DFT results

GGA-PBE predicts that the zinc silicon nitride(11-20) surface (R3m) (9.2 Å film) has an IP of 5.41 eV.
GGA-PBEsol predicts that the As3GaIn2(11-20) surface (P3m1) (4.2 Å film) has an IP of 5.18 eV.
BLYP predicts that an ultrathin sheet of platinum ditelluride has an IP of 4.56 eV.
GGA-PBE predicts that the (11-20) surface of SrPbCl4 (R-3m) (5.0 Å film) has an IP of 6.99 eV.
rev-vdW-DF2 gives an ultrathin sheet of ordered Mo0.5W0.5Te2 (C2/m) (2 layers) an IP of 4.97 eV.
HSE06@PBE predicts that the BaBiLi(10-10) surface (P-62m) (14.5 Å film) has an IP of 2.94 eV.
HSE predicts that the β-germanium(IV) nitride(0001) surface (P6_3/m) (7.7 Å film) has an IP of 6.77 eV.
HSE06@PBE gives the zinc-blende tin carbide(110) surface (7.2 Å film, hydrogen-capped) an IP of 5.05 eV.
GGA-PBE gives the ordered Ga0.25Al0.75P0.25As0.75(11-20) surface (R3m) (4.0 Å film) an IP of 5.61 eV.
rev-vdW-DF2 gives an ultrathin sheet of GeSb2Se2Te2 (R3m) (2 layers) (remark: doubtful) an IP of 5.77 eV.
revTPSS gives the zinc-blende indium(III) nitride(110) surface (7.1 Å film) an IP of 5.25 eV.
GGA-PBE gives the AsIn3Sb2(010) surface (Imm2) (6.9 Å film) an IP of 4.75 eV.
GGA-PBE predicts that the ordered Hf0.5Zr0.5O2(001) surface (P2_1/c) (8.0 Å film) has an IP of 6.32 eV.
rVV10 predicts that an ultrathin sheet of ordered Ge0.5Si0.5CrSe3 (R3) (1 layer) has an IP of 5.76 eV.
GGA-PBEsol predicts that the Mg2O8Ti3(100) surface (C2/m) (14.6 Å film) has an IP of 5.83 eV.
GGA-PBEsol gives the (100) surface of tetragonal WO3 (P4/ncc) (10.5 Å film) an IP of 8.62 eV.
GGA-PBE predicts that the (11-20) surface of GaAlN2 (P3m1) (7.9 Å film) has an IP of 5.70 eV.
GGA-PBE predicts that the chromium tantalate(110) surface (I4_1md) (9.3 Å film) has an IP of 6.35 eV.
LDA predicts that the (100) surface of PbRuO4 (P-421m) (4.7 Å film) has an IP of 5.71 eV.
revPBE gives the (11-20) surface of Y2GaInN4 (R-3m) (8.4 Å film) an IP of 3.39 eV.
GGA-PBEsol predicts that the yttrium orthoaluminate(11-20) surface (R-3c) (5.3 Å film) has an IP of 6.39 eV.
GGA-PBEsol gives the (001) surface of FeSe2 (Pa-3) (8.6 Å film) (remark: doubtful) an IP of 4.80 eV.
GGA-PBE predicts that the (110) surface plane of stishovite (silicon dioxide) (12.0 Å film) has an IP of 7.97 eV. Measurements on SiO2 (amorphous) find an ionisation energy of 9.4 eV.
WC gives the Ge5Sn(010) surface (Imm2) (6.2 Å film, hydrogen-capped) an IP of 4.30 eV.